At the r2SCAN+rVV10 level, monoclinic FeSeBr7 (Pc, No. 7) shows a formation enthalpy of -0.39 eV atom⁻¹.

According to DFT (r2SCAN), NaCr3V2S8 (Cm) has a net spin moment of 0.50 μB/atom.